DFT results

compound; symmetry; case; functional; result
BaSr2MgSi2O8; P-3m1, #164; Cl substitutional on O (6-fold site), 1/24 substitution; hybrid DFT (HSE06); "lattice constant a 5.653 Å; lattice constant c 7.042 Å; change in volume per atom 4.522 %"
MgZn2WO6; R3; -; DFT (PBEsol); "lattice constant a 5.166 Å; lattice constant c 13.81 Å"